DFT results

## the reaction cyclo[C(C(C)(CH2))CCC(CH2)CHCH]* → cyclo[C(CH2)CCCCHCH]* + CH2CC* on Ru(10-15)
harmonic transition-state theory on optB88-vdW//rev-vdW-DF2 results
remark: the same calculation in rev-vdW-DF2 missed its lab check on barriers
log₁₀ of the forward rate constant kf (s⁻¹) at 200 °C: -1.4
log₁₀ of the forward rate constant kf (s⁻¹) at 300 °C: 1.2
log₁₀ of the forward rate constant kf (s⁻¹) at 400 °C: 3.0
log10(k_rev/s⁻¹) at 300 °C, per site at unit coverages: 4.7

## bond scission in adsorbed CCCC to give 2 C2* on Mo(321)
harmonic transition-state theory on rev-vdW-DF2 results
remark: this method missed its lab check on barriers
log₁₀ of the forward rate constant kf (s⁻¹) at 200 °C: 10.6
log₁₀ of the forward rate constant kf (s⁻¹) at 300 °C: 11.0
log₁₀ of the forward rate constant kf (s⁻¹) at 400 °C: 11.3
log10(k_rev/s⁻¹) at 300 °C, per site at unit coverages: 1.8

## CH2OH* → CH2* + OH* on Ir(111)
harmonic transition-state theory on rev-vdW-DF2 results
remark: this method missed its lab check on barriers; further bonds break past the saddle
log₁₀ of the forward rate constant kf (s⁻¹) at 200 °C: 7.2
log₁₀ of the forward rate constant kf (s⁻¹) at 300 °C: 8.6
log₁₀ of the forward rate constant kf (s⁻¹) at 400 °C: 9.5
log10(k_rev/s⁻¹) at 300 °C, per site at unit coverages: 8.5

## reaction Co(tmeda)Cl2* + SiCl3* → Co(tmeda)Cl* + SiCl4* on Si-terminated CoSi2(111), tmeda: tetramethylethylenediamine
harmonic transition-state theory on rev-vdW-DF2 results
remark: this method missed its lab check on barriers; close to its periodic image, so may depend on the cell's size; further bonds break past the saddle
lg(kf/s⁻¹) at 200 °C, site-normalised, unit coverages: 9.4
lg(kf/s⁻¹) at 300 °C, site-normalised, unit coverages: 9.7
lg(kf/s⁻¹) at 400 °C, site-normalised, unit coverages: 9.9
log10(k_rev/s⁻¹) at 300 °C, per site at unit coverages: 10.8

## reaction Ti(CH3CH(CH3)O)4(NH3)* → Ti(CH3CH(CH3)O)3(NH3)* + CH3CH(CH3)O* on N/Ti-terminated TiN(100)
harmonic transition-state theory on optB88-vdW//rev-vdW-DF2 results
remark: the same calculation in rev-vdW-DF2 missed its lab check on barriers
log₁₀ of the forward rate constant kf (s⁻¹) at 200 °C: 1.7
log₁₀ of the forward rate constant kf (s⁻¹) at 300 °C: 3.6
log₁₀ of the forward rate constant kf (s⁻¹) at 400 °C: 4.9

## splitting of CH3NH2* into CH3* and NH2* on the (010) face of NiSi terminated by nickel and silicon (b the shortest axis, c the longest)
harmonic transition-state theory on rev-vdW-DF2 results
remark: this method missed its lab check on barriers
log₁₀ of the forward rate constant kf (s⁻¹) at 200 °C: -5.9
log₁₀ of the forward rate constant kf (s⁻¹) at 300 °C: -2.5
log₁₀ of the forward rate constant kf (s⁻¹) at 400 °C: 0.0
log10(k_rev/s⁻¹) at 300 °C, per site at unit coverages: -10.3
log10 of the reaction probability per gas-surface collision at 300 °C: -7.5

## bond scission in CH2OH* to give CH2* and OH* on a β-Mo2N(001) slab terminated by Mo and N atoms
harmonic transition-state theory on r2SCAN+rVV10//rev-vdW-DF2 results
remark: the same calculation in rev-vdW-DF2 missed its lab check on barriers; the program warned about an electronic state
log₁₀ of the forward rate constant kf (s⁻¹) at 200 °C: 8.0
log₁₀ of the forward rate constant kf (s⁻¹) at 300 °C: 8.9
log₁₀ of the forward rate constant kf (s⁻¹) at 400 °C: 9.5

## reaction TiCpCl3* → Ti(cyclo[CCHCHCHCH])Cl3* + H* on Si-terminated C49-TiSi2(021) (axes a < c < b)
harmonic transition-state theory on r2SCAN+rVV10//rev-vdW-DF2 results
remark: the same calculation in rev-vdW-DF2 missed its lab check on barriers; further bonds break past the saddle
log₁₀ of the forward rate constant kf (s⁻¹) at 200 °C: 2.1
log₁₀ of the forward rate constant kf (s⁻¹) at 300 °C: 3.8
log₁₀ of the forward rate constant kf (s⁻¹) at 400 °C: 5.0
log10(k_rev/s⁻¹) at 300 °C, per site at unit coverages: -2.8
log10 of the reaction probability per gas-surface collision at 300 °C: -7.4